Simulation summary

When the gas-phase ligand exchange Ru(acac)2(CO)2 + SiH2Cl2 → Ru(acac)Cl(CO)2 + SiH2ClOC(CH3)(CHC(CH3)(O)) (acac: acetylacetonate) is calculated with ωB97X-D3(BJ), the r(Ru–Cl) for the bond formed in the first product is 2.31 Å, the BO_Mayer(Ru–Cl) of the new bond in product 1 is 1.01, the q_Ru (Hirshfeld, product 1) is 0.46 e, the distance between the newly bonded Si and O atoms in the second product is 1.72 Å, the Mayer bond order (MBO) of the newly formed Si–O bond in the second product is 1.38 and the net charge on Si in the second product from Hirshfeld population analysis is 0.35 e.
When CH3NCH2CHN(CH3)CH3 adsorbed on Ni/Si-terminated NiSi(111) is calculated with r2SCAN+rVV10//rev-vdW-DF2 (remark: the same calculation in rev-vdW-DF2 missed its lab check), the formation energy w.r.t. CH4(g) + NH3(g) + H2(g) is 3.59 eV.
When ZrSi2-type Ge2Hf (r²SCAN geometry, c < a < b setting) is calculated with HSE06 + Boltzmann transport with a constant relaxation time (remark: the same calculation in r2SCAN missed its lab check on Hall coefficients for a constant mean free path; so anisotropic that a polycrystal's value can lie far from the mean), the initial slope dρ_H/dB of the ordinary Hall resistivity for B ∥ a at 295 K (negative if electron-like) is -25.6 ×10⁻¹⁰ m³/C, the ordinary low-field Hall coefficient R_H for B ∥ b at 295 K (negative for electrons) is -4.52 ×10⁻¹⁰ m³/C, the ordinary Hall coefficient R_0 in the low-field limit (T = 295 K, H ∥ c, negative for electrons) is -29.1 ×10⁻¹⁰ m³/C and the ordinary Hall coefficient R_0 in the weak-field limit at 295 K, averaged over directions (negative for electron-like carriers) is -19.7 ×10⁻¹⁰ m³/C.
We ran transition-state theory on ωB97M-V//r2SCAN+rVV10 on the reaction [C2H3O2]* + HfCp2Cl2 → Cl* + [C2H3O2]Hf(C5H5)2Cl (HfCp2Cl2 = dichlorobis(cyclopentadienyl)hafnium) at a full inhibitor layer of acetic acid (bound by AcOH + OH* → C2H3O2* + H2O; 3.4 per nm²), less one molecule per cell, on non-crystalline SiO2 with 4.1 surface OH groups per square nanometer (10 Pa gas pressure, 1.45 nm² cell) (remark: not checked against measurements; one patch of a glass that a learned potential made; the slab has a lower form; with estimated vibrations) and found that its log10(k/s⁻¹) from the adsorbed state at 250 °C is -10.7.
We ran r2SCAN with HSE06 band edges on a Bi-on-Si substitution in zinc blende CSi (under the most favourable growth conditions for the dopant, Δμ_Bi = 0 eV and Δμ_Si = -0.59 eV relative to the elemental phases) (remark: not converged with the cell's size; not checked against measurements) and found that its formation energy at the VBM for charge state +1 is 3.32 eV and its formation energy (E_F = E_g/2) is 4.44 eV.
When a Pt-on-In substitution in GaInO4Zn (R3m, #160) is calculated with r2SCAN with HSE06 band edges + a polaron self-interaction correction, the 0–0 transition energy for hole capture starting from charge state 0 is 2.65 eV, the Franck–Condon relaxation energy on hole trapping by the 0 charge state is 1.27 eV, the mean phonon energy ħω for hole capture at q = 0 is 48 meV, the lower limit on the Huang–Rhys factor for hole capture by a center of charge 0 is 26.3, the classical barrier for nonradiative hole capture in charge state 0 is 0.38 eV and the emission FWHM at 300 K for hole capture in charge state 0 is 0.68 eV.
We ran PBE0-D3(BJ)//ωB97X-D3(BJ) on the gas-phase ion-pair process e⁻ + GaH(NH2)2 → GaH(NH2)⁺ + NH2⁻ + e⁻ (remark: not checked against measurements) and found that its thermodynamic threshold energy at 0 K is 10.02 eV.
When the model's 38 N atoms bonded to six Ti in the electrode in a stack of amorphous HfO2 sandwiched between TiN(001) electrodes with 5.2 additional O atoms/nm² is calculated with PBEsol on r2SCAN geometries (remark: atoms' shifts narrowly missed their lab check; one small model of the interface; the stack has a lower, rebuilt form), the mean N 1s binding energy minus its electrode-interior mean in the initial-state picture is -0.16 eV, the lowest N 1s binding energy shift in the initial-state approximation, relative to the average binding energy in the electrode interior is -0.37 eV and the maximum N 1s initial-state CLS with respect to the average line position in the electrode interior is 0.03 eV.
We ran harmonic transition-state theory on rev-vdW-DF2 on dissociation of adsorbed SiCl2F2 into SiClF2* and Cl* on Si-terminated NiSi2(111) (remark: this method missed its lab check on barriers) and found that its log10 k_fwd (s⁻¹) at 200 °C is 5.7, its log10 k_fwd (s⁻¹) at 300 °C is 6.8, its log10 k_fwd (s⁻¹) at 400 °C is 7.6, its log10 of the reverse rate constant in s⁻¹ at 300 °C, per site at unit coverages is -0.6 and its log10 of the reaction probability per gas-surface collision at 300 °C is -6.8.
When the reaction [C2H2N3]* + HfCp(NMe2)3 → NMe2* + [C2H2N3]Hf(C5H5)(NMe2)2 (HfCp(NMe2)3 = (cyclopentadienyl)tris(dimethylamido)hafnium) at a full inhibitor layer of 1,2,4-triazole (bound by triazole + NH2* → C2H2N3* + NH3; 3.4 per nm²) on NH2/NH-terminated amorphous Si3N4 (4.3 NH2/nm², 4.3 NH/nm²) (lateral cell area: 1.16 nm²) is calculated with rev-vdW-DF2//r2SCAN+rVV10 (remark: not checked against measurements; its edge-sharing tetrahedra may be unusually reactive; one patch of a glass that a learned potential made; the slab has a lower form), the adsorbed-product state energy with respect to the isolated reactants is -1.67 eV.
We ran r2SCAN+rVV10 on a single Pd adatom on suspended graphene with a Stone–Wales (55-77) defect (remark: this method missed its lab check) and found that its E_ads at the most favorable site, referenced to the isolated atom, positive for binding is 1.96 eV, its ΔE at the most stable site vs. bulk Pd is 2.47 eV and its most favourable site energy, adatom on the perfect sheet taken as zero is -0.45 eV.
When CO adspecies on the Al termination of RuAl(100) is calculated with RPBE//rev-vdW-DF2 (remark: the same calculation in rev-vdW-DF2 missed its lab check on binding energies), the adsorption free energy in the harmonic approximation at 200 °C and 10 Pa is 0.51 eV, the adsorption free energy in the harmonic approximation at 300 °C and 10 Pa is 0.72 eV and the adsorption free energy in the harmonic approximation at 400 °C and 10 Pa is 0.94 eV.
When the reaction Ti(CH3)2Cp2(g) + 7/2 [AlI3]2(g) + 17/2 H2(g) → Al3Ti(s) + 2 AlCp(g) + 2 Al(CH3)I2(g) + 17 HI(g) is calculated with rev-vdW-DF2 (remark: this method missed its lab check, putting depositions too far uphill), the electronic energy of reaction is 20.32 eV, the reaction Gibbs energy at 200 °C with all gaseous species at partial pressures of 1 bar is 13.44 eV, the reaction Gibbs energy at 300 °C with all gaseous species at partial pressures of 1 bar is 12.16 eV and the reaction Gibbs energy at 400 °C with all gaseous species at partial pressures of 1 bar is 10.92 eV.
When the As + Br system (two neutral atoms in free space) (lowest-lying state found, unrestricted orbitals) is calculated with scalar-relativistic Hartree-Fock (remark: unlike r2SCAN's), the N↑ − N↓ at 0.5 Å separation is 4.
We ran BEEF-vdW on rescaled rev-vdW-DF2 geometries on the IrSi(011) slab with one Ag atom substituted at the Ir site 3.5 Å below its Si-terminated surface (cell edges b₀ < a₀ < c₀) (remark: the same calculation in rev-vdW-DF2 missed its lab check on pure metals) and found that its Ag_Ir defect formation energy with chemical potentials from solid Ag and solid Ir is 1.62 eV.
We ran RPBE//rev-vdW-DF2 on the reaction CH3NH* → CH2NH* + H* on Ru(10-15) and found that its activation energy from the adsorbed reactant is 0.65 eV.
We ran HSE06 ΔSCF on r2SCAN geometries on a Pb-on-Hf substitution in monoclinic HfO2 (charge -2, atom: O with 2 Hf at 1.95 to 2.05 Å and 1 Pb at 2.27 Å, 2.3 Å from the defect) (remark: such values missed their lab check) and found that its O 1s core-level shift relative to the same site in the perfect crystal is -1.04 eV and its O 1s BE shift referenced to the mean over O sites in the pristine host is -1.30 eV.
We ran LC-ωPBE-D3(BJ)/SMD//B3LYP-D4 on Si-C cleavage by HF2⁻(aq) in Si(OH)3-CH2SiH3 (cluster model for SiC or SiCO) (1 further explicit water, etchant at 1 mol/L, associative path) (remark: this method missed its lab check; the change with temperature is unreliable; B3LYP-D4 and ωB97M-V disagree, so the saddle may be misplaced; with so few waters the separated reactants lie too high, so the etchant seems too reactive) and found that its base-10 logarithm of the per-bond Eyring rate in s⁻¹ at 80 °C and an etchant concentration of 1 mol L⁻¹ is -11.0.
When the reaction Ti(CH3CH(CH3)O)3N* + H* → Ti(CH3CH(CH3)O)2N* + CH3CH(CH3)OH* on N/Ti-terminated TiN(100) is calculated with rev-vdW-DF2 (remark: this method puts whole depositions too far uphill), the reaction energy at infinite separation of the adsorbed species is 0.89 eV.
When a pair made of a Li-on-Mg substitution and a missing O atom in rock salt MgO (lowest formation energy configuration for each q) is calculated with hybrid DFT (HSE06) (remark: not checked against measurements), the relaxation volume at charge -1, Fermi level at the top of the valence band is 2.5 Å3, the Ω_rel for q = -1 with E_F at the conduction-band minimum is -7.9 Å3, the minimum dE_f/dε over defect orientations for biaxial tensile strain in the (001) plane, q = -1, E_F at the VBM is -37 meV/%, the biaxial strain coefficient of the defect formation energy ((001) plane, tensile positive), highest value over all orientations, charge state -1, Fermi energy at the valence-band edge is -34 meV/%, the strain sensitivity of the defect formation energy under [110] uniaxial tensile stress, signed minimum over orientations (q = -1, Fermi level at VBM) is -18 meV/% and the formation energy change per unit tensile strain under [110] uniaxial stress, highest value over orientations, q = -1, E_F at the valence band maximum is -16 meV/%.
When Ti5/W(110) (lowest-energy isomer identified, without surface reaction) is calculated with RPBE (remark: the same calculation in r2SCAN+rVV10 missed its lab check), the energy gain per atom on clustering of isolated adatoms (positive if clustering is favourable) is 0.26 eV, the energy cost of splitting off one atom as an isolated adatom is 0.31 eV, the formation energy per atom relative to the bulk metal is -0.37 eV, the E_b/n relative to isolated gas-phase atoms (positive = bound) is 5.18 eV and the E_frag (3 + 2 atoms, fragments adsorbed) is 0.54 eV.
We ran r2SCAN-D4//PBE0-D3(BJ) on the gas-phase reaction B(NMe2)(OiPr)2 → B(NMe2)(OiPr) + OiPr (remark: not checked against measurements) and found that its reaction enthalpy for bond cleavage at 298 K is 499.6 kJ mol⁻¹.
When the metal with the most spin at an O vacancy holding one H (charge 0; with one electron trapped on metals) in a-Ga2O3 is calculated with HSE06 on r2SCAN geometries (remark: not checked against measurements; a learned potential made the glass; this method's Ga and In couplings were 30 to 70% too small in two measured radicals; the isotropic part lacks core polarization; such forms are almost never the stable ones; some sites may ionize in a larger cell), the isotropic ⁶⁹Ga hyperfine coupling (mean over the 6 sites where it's bonded to 4 O) is 2788 MHz.
When a shorted capacitor of wurtzite GaN (0001) between Ti-ended TiC(111) electrodes (8 cation planes thick, rock-salt TiC strained to fit the film, abrupt single-domain model, planes counted from the interface that the polarization points away from) is calculated with r2SCAN+rVV10 (remark: not checked against measurements), the Fermi-level density of states of cation layer 7 is 0.0029 per eV per cation and the Fermi-level density of states of cation layer 8 is 0.0048 per eV per cation.